First-principles data

1. zinc-blende GaAs, Os$_\text{Ga}$, charge 0, spin 1/2, about C3v symmetry, nucleus: As with 1 Os at 2.40 Å and 3 Ga at 2.46 Å, 2.4 Å from the atom with the most spin: r2SCAN on HSE06 geometries (remark: sensitive to the k-mesh; the isotropic part lacks core polarization; in a test radical the isotropic part was over 25% off the all-electron value) Fermi contact hyperfine constant of ⁷⁵As 133 MHz, ⁷⁵As anisotropic HFCC (A∥ − A$_{iso}$)/2 20.0 MHz